Calculated properties

r2SCAN meta-GGA predicts that the Mg-Pt-Al compound Mg3Pt4Al7 (C2/m, #12) has an avg. Bader vol. (Mg) of 6.3 Å^3, an avg. Bader vol. (Pt) of 38.1 Å^3 and an avg. Bader vol. (Al) of 9.4 Å^3.
r2SCAN meta-GGA gives Ca2Zn3Ga (Fmmm) an avg. Bader vol. (Ca) of 14.4 Å^3, an avg. Bader vol. (Zn) of 24.0 Å^3 and an avg. Bader vol. (Ga) of 27.4 Å^3.
r²SCAN+rVV10 predicts that C14H13CuN2O6P (P-1, #2) has an avg. Bader vol. (N) of 12.1 Å^3, an avg. Bader vol. (H) of 4.9 Å^3, an avg. Bader vol. (Cu) of 10.3 Å^3, an avg. Bader vol. (C) of 9.5 Å^3, an avg. Bader vol. (P) of 3.4 Å^3 and an avg. Bader vol. (O) of 17.3 Å^3.
r2SCAN meta-GGA gives quaternary Heusler CrFeCoGa (F-43m) an avg. Bader vol. (Cr) of 10.5 Å^3, an avg. Bader vol. (Fe) of 12.7 Å^3, an avg. Bader vol. (Co) of 12.4 Å^3 and an avg. Bader vol. (Ga) of 12.5 Å^3.
r2SCAN meta-GGA predicts that NdPtGe2 (neodymium platinum germanide) (Immm, #71) has an avg. Bader vol. (Nd) of 19.6 Å^3, an avg. Bader vol. (Pt) of 23.0 Å^3 and an avg. Bader vol. (Ge) of 19.1 Å^3.
r²SCAN+U gives NiSO4 (Pnma, #62) an avg. Bader vol. (Ni) of 9.1 Å^3, an avg. Bader vol. (S) of 3.4 Å^3 and an avg. Bader vol. (O) of 13.4 Å^3.
r²SCAN+rVV10 gives telluronevskite (Bi3TeSe2) (P-3m1) an avg. Bader vol. (Bi) of 28.9 Å^3, an avg. Bader vol. (Te) of 39.0 Å^3 and an avg. Bader vol. (Se) of 32.2 Å^3.
r2SCAN meta-GGA gives Mg2RuRhAs2 (Ibam) an avg. Bader vol. (Mg) of 6.2 Å^3, an avg. Bader vol. (Ru) of 18.2 Å^3, an avg. Bader vol. (Rh) of 19.1 Å^3 and an avg. Bader vol. (As) of 25.9 Å^3.
r2SCAN meta-GGA gives HfZrS (C2/m) an avg. Bader vol. (Hf) of 20.4 Å^3, an avg. Bader vol. (Zr) of 18.7 Å^3 and an avg. Bader vol. (S) of 20.4 Å^3.
r2SCAN meta-GGA predicts that La3Au2Zn4 (C2/m) has an avg. Bader vol. (La) of 22.8 Å^3, an avg. Bader vol. (Au) of 28.8 Å^3 and an avg. Bader vol. (Zn) of 20.4 Å^3.
r2SCAN meta-GGA predicts that Ca2LaGeS4Cl3 (Cmc21, #36) has an avg. Bader vol. (Ca) of 13.4 Å^3, an avg. Bader vol. (La) of 20.7 Å^3, an avg. Bader vol. (Ge) of 12.2 Å^3, an avg. Bader vol. (S) of 28.0 Å^3 and an avg. Bader vol. (Cl) of 29.4 Å^3.
r²SCAN+U gives K2Cu3As4O12 (C2/m) an avg. Bader vol. (K) of 19.2 Å^3, an avg. Bader vol. (Cu) of 10.3 Å^3, an avg. Bader vol. (As) of 12.0 Å^3 and an avg. Bader vol. (O) of 14.6 Å^3.
r2SCAN meta-GGA predicts that Y2PtGe6 (Cmce) has an avg. Bader vol. (Y) of 15.7 Å^3, an avg. Bader vol. (Pt) of 23.1 Å^3 and an avg. Bader vol. (Ge) of 20.7 Å^3.
r²SCAN+rVV10 predicts that Cs8Sb2S (Immm, #71) has an avg. Bader vol. (Cs) of 40.7 Å^3, an avg. Bader vol. (Sb) of 66.1 Å^3 and an avg. Bader vol. (S) of 45.6 Å^3.
r²SCAN+rVV10 gives ZrBr2Cl2 (P2/c) an avg. Bader vol. (Zr) of 12.4 Å^3, an avg. Bader vol. (Br) of 39.0 Å^3 and an avg. Bader vol. (Cl) of 29.8 Å^3.
r2SCAN meta-GGA gives half-Heusler NbRuSb an avg. Bader vol. (Nb) of 15.4 Å^3, an avg. Bader vol. (Ru) of 20.1 Å^3 and an avg. Bader vol. (Sb) of 23.0 Å^3.